Simulation summary

Boltzmann equation in r²SCAN+rVV10, with Hg's mass set to 112.4 predicts that Mg2HgSe3 (Cc) (temperature: 300, mass of: Hg, mass: 112.4) has a share of the heat-carrying phonons' scattering that is by four-phonon collisions at 300 K by the Boltzmann equation in r2SCAN, with one element's mass changed of 28.0 %, a free path beyond which half of the heat is carried at 300 K by the Boltzmann equation in r2SCAN, with one element's mass changed of 44.2 nm, a lattice thermal conductivity along a at 300 K by the Boltzmann equation in r2SCAN, with one element's mass changed of 1.66 W/(m K), a lattice thermal conductivity along b at 300 K by the Boltzmann equation in r2SCAN, with one element's mass changed of 1.47 W/(m K) and a lattice thermal conductivity along c at 300 K by the Boltzmann equation in r2SCAN, with one element's mass changed of 1.80 W/(m K). Boltzmann equation in r²SCAN+rVV10, with Te's mass set to 32.1 predicts that Mg2ZnTe3 (Cc, No. 9) (temperature: 300, mass of: Te, mass: 32.1) has a share of the heat-carrying phonons' scattering that is by four-phonon collisions at 300 K by the Boltzmann equation in r2SCAN, with one element's mass changed of 11.4 %, a free path beyond which half of the heat is carried at 300 K by the Boltzmann equation in r2SCAN, with one element's mass changed of 163.4 nm, a lattice thermal conductivity along a at 300 K by the Boltzmann equation in r2SCAN, with one element's mass changed of 7.84 W/(m K), a lattice thermal conductivity along b at 300 K by the Boltzmann equation in r2SCAN, with one element's mass changed of 6.70 W/(m K) and a lattice thermal conductivity along c at 300 K by the Boltzmann equation in r2SCAN, with one element's mass changed of 7.95 W/(m K).